At the r2SCAN level, Sr3CoMnO7 (space group I4mm, no. 107) (remark: the magnetic order is undecided) shows a magnetic moment of 0.00 μ_B/atom.
At the PBE level, ThTe (thorium monotelluride) (space group P-6m2, no. 187) shows a magnetic moment of 0.00 μ_B/atom.